Computed values

compound	space group	system	method	remark	result
InP(100)-(2×2), ending in P dimers with one H each	-	band of the bend of PH bonded to two In and P (the lower in wavenumber of 2 such; 4 modes per cell), 1.4 nm² cell	GGA-PBEsol	not checked against measurements; rough, from few k-points	in-plane IR intensity per cell (x + y) 1100 km/mol
amorphous InGaZnO4 (cooled at 270 K/ps)	-	Zn atom (bonded to 4 O at 1.92 to 2.15 Å), defect-free, quenched sample 5	r2SCAN with semicore states	such values missed their lab check; a learned potential made the glass	⁶⁷Zn quadrupolar coupling constant C_Q 13.2 MHz
amorphous multicomponent oxide with In, Ga and Zn cations in a mole ratio of 1:3:2	-	O atom (bonded to 3 Ga and 1 Zn; 3.11 Å from the defect) at an O vacancy holding one H (charge -1; as H on metal; the missing O was bonded to 2 Ga and 1 Zn; nearest metals Zn at 1.9 Å, Ga at 2.0 Å, Ga at 2.7 Å, Ga at 3.2 Å and In at 3.4 Å)	HSE06 on r2SCAN geometries	such values missed their lab check; a learned potential made the glass; metals trap two of the electrons, and in HSE06 such forms are almost never as stable as charge +1	¹⁷O C_Q -0.67 MHz
ZnO (P63mc) with Zr on 2.08% of the Zn sites (8.8×10²⁰ cm⁻³)	-	periodic array of neutral dopants, at the undoped r2SCAN lattice, no spin-orbit coupling	HSE06 on r2SCAN geometries	this method missed its lab check	calculated Eg(doped) − Eg(undoped), taken between host-like band edges -0.174 eV
the reaction SiH2(CH3)2* → SiH(CH3)2* + H* on Mo(110)	-	-	RPBE//rev-vdW-DF2	it probably has a faster way to split	activation energy from the adsorbed reactant 0.02 eV; transition-state energy relative to the gas-phase reactant -1.14 eV
otherwise uncovered Si(001)-2×1 surface, one C atom buried just below the reacting site	-	reaction SiH3* → SiH2* + H* (decomposition of an adsorbed fragment; the group's H moves to a surface Si atom that is three or more bonds from its site, and its Si atom bonds to a surface Si atom that is two bonds from its site) at the two atoms of one dimer (Si-SiH3 and Si-H), 2.36 nm² cell	r2SCAN+rVV10	this method missed its lab check on barriers; a state with two lone dangling bonds may have a lower, spin-polarized form; the path was followed in a higher electronic state	forward activation energy 0.96 eV; reverse reaction barrier 2.24 eV
amorphous multicomponent oxide with In, Ga and Zn cations in a mole ratio of 10:1:1	-	In atom (bonded to 5 O; 2.63 Å from the defect) at interstitial H (charge -1; as a hydroxyl; nearest metals In at 2.6 Å, In at 2.6 Å, In at 2.6 Å, In at 2.7 Å and In at 3.4 Å)	HSE06 on r2SCAN geometries	such values missed their lab check, which had only other elements; a learned potential made the glass; it may ionize in a larger cell; metals trap two of the electrons, and in HSE06 such forms are almost never as stable as charge +1	C_Q(¹¹⁵In) 158 MHz
elementary step cyclo[CH(SiCl)CHCHCHCH]* → C5H5* + SiCl* on C49-TiSi2(021) (Si termination, cell axes a < c < b)	-	-	r2SCAN+rVV10//rev-vdW-DF2	the same calculation in rev-vdW-DF2 missed its lab check	activation energy from the adsorbed reactant 0.77 eV
amorphous In-Ga-Zn oxide (In:Ga:Zn = 2:3:1)	-	H atom (of a hydroxyl; nearest O at 0.969 and 1.94 Å; its O has Ga at 2.05 Å (which has 5 O), Ga at 2.09 Å (6 O), In at 2.38 Å (5 O)) at interstitial H (charge -1; as a hydroxyl; nearest metals Ga at 2.3 Å, Ga at 2.4 Å, Ga at 2.5 Å, In at 2.5 Å and In at 2.8 Å)	r²SCAN	such values missed their lab check, which had only other elements; a learned potential made the glass; it may ionize in a larger cell; metals trap two of the electrons, and in HSE06 such forms are almost never as stable as charge +1	²H quadrupole coupling C_Q (eQV_zz/h) 0.279 MHz; electric field gradient asymmetry parameter 0.02
elementary step CH3CH(CH2)OH* + * → CH3C(CH2)OH* + H* on Ir(111)	-	-	r2SCAN+rVV10//rev-vdW-DF2	the same calculation in rev-vdW-DF2 missed its lab check	activation energy from the adsorbed reactant 0.51 eV
rhombohedral Sb2Te3	R-3m	interstitial Cu atom	HSE	a lower state may be missing; this method missed its lab check	most positive thermodynamically stable charge state 1 e; lower end of the stable charge-state range 0.00 e
polar orthorhombic (Pca21) ZrO2 with Mo on 6.25% of the cation sites and compensating vacancies on 3.12% of the cation sites	-	stress-free, one quasi-random Zr29Mo2O64 cell	r2SCAN+rVV10	-	mass density 5.943 g cm⁻³; effective polar-mode frequency 295 cm^-1
cleavage of hydrogen from surface-bound CH3NH2, with CH3NH and H both staying adsorbed, on CoSi2(111) terminated by silicon	-	-	optB88-vdW//rev-vdW-DF2	the same calculation in rev-vdW-DF2 missed its lab check	activation energy from the adsorbed reactant 0.96 eV; transition-state energy relative to the gas-phase reactant -0.19 eV
oxygen-vacancy–sulfur complex near the interface of an amorphous HfO2 film on amorphous InGaZnO4	-	0.8 Å into the amorphous InGaZnO4 from interface 1	HSE	one site in one model; the glass itself may hold the carrier; the passivant doesn't stay bonded at the defect; includes a wider rearrangement of the stack; this method missed its lab check	trap energy ET − EV for the +4/+2 transition, with respect to the a-InGaZnO4 valence band 2.30 eV
F–Sr pair (neutral atoms, isolated)	-	lowest electronic state found	scalar-relativistic r2SCAN	-	highest occupied molecular orbital (HOMO) energy at r = 0.15 Å -4.79 eV; highest occupied molecular orbital (HOMO) energy at r = 0.2 Å -4.54 eV; highest occupied molecular orbital (HOMO) energy at r = 0.25 Å -4.56 eV; highest occupied molecular orbital (HOMO) energy at r = 0.3 Å -3.84 eV; highest occupied molecular orbital (HOMO) energy at r = 0.35 Å -4.69 eV; highest occupied molecular orbital (HOMO) energy at r = 0.4 Å -4.74 eV
aqueous Si-O scission with the H3PO4/H3O⁺ pair as the etchant (Si(OSiH3)2(OH)-OSiH3 cluster for SiO2)	-	3 further explicit waters, etchant at 1 mol/L, its parts already together, associative path	LC-ωPBE-D3(BJ)/SMD//B3LYP-D4	this method missed its lab check	Gibbs free energy of the reactant complex relative to the separated reactants at 25 °C 22.3 kJ mol⁻¹; ΔG‡(TS1) vs. separated reactants (Si–O formation, 25 °C) 51.7 kJ mol⁻¹; free energy of intermediate 1 (adduct) at 25 °C with respect to the separated reactants 43.1 kJ mol⁻¹; ΔG of TS2 vs. separated reactants (H transfer, 25 °C) 64.8 kJ mol⁻¹; G(INT2, adduct) − G(separated reactants) at 25 °C 61.7 kJ mol⁻¹; Gibbs energy of the third reaction intermediate (adduct) minus the summed Gibbs energies of the individual reactants at 25 °C 56.8 kJ mol⁻¹
amorphous SiO2 with 4.1 Si-CH3 groups/nm²	-	O atom (in a molecule with no bond to the surface; bonded to P) of intact adsorbed BuPO3H2, coverage 0.69 per nm²	PBEsol ΔSCF on r2SCAN+rVV10 geometries	not checked against measurements; one small patch, and a learned potential made the glass	core-level O 1s binding-energy shift (relative to O bonded to P in gaseous BuPO3H2) -1.38 eV
gaseous AlFI2	-	name: fluorodiiodoaluminium	binary-encounter-Bethe (BEB) theory on Hartree-Fock orbitals with an ωB97M-V threshold	not checked against measurements	electron-impact total ionization cross section (TICS) at 12 eV 0.881 Å²; electron-impact total ionization cross section (TICS) at 15 eV 3.26 Å²; electron-impact total ionization cross section (TICS) at 20 eV 6.59 Å²; electron-impact total ionization cross section (TICS) at 30 eV 10.5 Å²; electron-impact total ionization cross section (TICS) at 50 eV 12.9 Å²; electron-impact total ionization cross section (TICS) at 70 eV 12.9 Å²
Ca-substituted perovskite SrHfO3 (2 Ca on Sr sites per 8 formula units)	-	one quasi-random cell, stress-free, space group P21/m, pseudocubic axes a ≤ b ≤ c	PBEsol on r2SCAN+rVV10 geometries	not checked against measurements	average Born effective charge of Ca along the a axis 2.36 e; mean calcium dynamical effective charge along the b axis 2.43 e; mean Born effective charge Z*cc of Ca 2.67 e; average Born effective charge of Sr along the a axis 2.52 e; mean strontium dynamical effective charge along the b axis 2.46 e; mean Born effective charge Z*cc of Sr 2.50 e
W + W system (two neutral atoms in free space)	-	lowest electronic state found, spin-unrestricted	scalar-relativistic PBE0	unlike r2SCAN's	Nα − Nβ at R = 0.7 Å 0.00
wurtzite-type Al0.75Sc0.25N containing O at 6.25% of anion sites and charge-balancing cation vacancies at 2.08% of cation sites	-	(0001) film at 0% biaxial strain, one quasi-random Al35Sc12N45O3 cell	GGA-PBEsol	not checked against measurements	static relative permittivity εr normal to c at constant strain 9.38; static k value along c at fixed strain 12.33
gas-phase reaction [PbH2]2 → 2 PbH2	-	-	a collision-limit estimate on ωB97M(2)//PBE0-D3(BJ)	not checked against measurements	log10 of the upper limit to the high-pressure-limit rate constant (s⁻¹) at 200 °C 1.9; log10 of the upper limit to the high-pressure-limit rate constant (s⁻¹) at 300 °C 4.5; log10 of the upper limit to the high-pressure-limit rate constant (s⁻¹) at 400 °C 6.3
Si	-	substitutional Mo, neutral, 2 unpaired electrons	r²SCAN	-	Mo–Si distance to the 4 nearest Si neighbors 2.45 Å; k_stretch(Mo–Si) for the 4 nearest Si atoms 9.1 eV/Å²
bare Co(0001) surface	-	ordered monolayer of the amine C4H11N (R-NH2 → RNH2*, R = butyl), 5.44 molecules per nm², 2 per cell	optB88-vdW on rev-vdW-DF2 geometries	this kind of calculation missed its lab check; such changes were mostly too negative; noisy by about 0.05 eV	work-function modification Δϕ due to the coating -3.16 eV